DFT results

Calculations on solid Ti(C5H12N3)2(C5H5)Cl (C5H12N3 has SMILES CN(C)C(=[N-])N(C)C) (molecular crystal, space group P21/c, 4 formula units per primitive cell) with rev-vdW-DF2 yield a shortest intermolecular Ti-C contact of 4.35 Å.